Calculations on Os<sub>2</sub>AuZn<sub>4</sub>Ga (R-3m) with PBE (remark: doubtful) yield a c-axis lattice parameter of 21.38 Å. Calculations on Sc4InN5 (R-3m) (-0.75% uniaxial strain along [11-20]) with r2SCAN yield a c-axis lattice parameter of 39.21 Å, a density of 5.194 g/cm³, an average nearest-neighbor distance of 2.254 Å, a smallest first-neighbour distance of indium of 2.303 Å, a maximum distance from In to its first-shell neighbors of 2.319 Å and an average strain perpendicular to the loading direction of 0.160 %. Experiment gives unstrained TbCoGa5 (HoCoGa5 type, P4/mmm) a = 4.217, c = 6.809 Å. Calculations on TbCoGa5 (P4/mmm) (+2.4% biaxial strain in the (100) plane) with PBE yield a c-axis lattice parameter of 6.963 Å, a density of 7.438 g/cm³, an average nearest-neighbor distance of 2.644 Å, a smallest first-neighbour distance of cobalt of 2.472 Å, a maximum distance from Co to its first-shell neighbors of 2.534 Å and an out-of-plane strain ε<sub>⊥</sub> for the (100) orientation of -1.153 %. Calculations on Zn4GeSi3N8 (P-4) (+0.8% biaxial strain in the (110) plane) with r2SCAN yield a c-axis lattice parameter of 8.481 Å, a density of 5.178 g/cm³, an average nearest-neighbor distance of 1.832 Å, a smallest first-neighbour distance of nitrogen of 1.751 Å, a maximum distance from N to its first-shell neighbors of 2.055 Å and an out-of-plane strain ε<sub>⊥</sub> for the (110) orientation of -0.476 %.